DFT results

Calculations on Ni4GeSi3 (space group P21) with DFT-PBEsol yield an enthalpy of formation of -0.5 eV per atom.
With DFT-PBE, we obtain for orthorhombic Li2HOI (space group Pnma, #62) (+5.4% shear strain between [100] and [010]) an avg. NN distance rNN of 1.710 Å.
Calculations on hexagonal KZnAs (space group P6_3/mmc, #194) with DFT-PBEsol yield an electron effective mass of 0.05 m₀.
Calculations on LiMg2Ag (space group Fm-3m) (+1.5% uniaxial strain along [111], other dimensions held) with PW91 yield an average DOS within approximately ±0.2 eV of the Fermi level of 0.347 states/eV per atom, a mean Fermi speed of 10.25 10⁵ m/s, a ΔE vs. the undeformed cell of 1.176 meV atom⁻¹ and a uniaxial stress σ (positive in tension) of 1.395 GPa.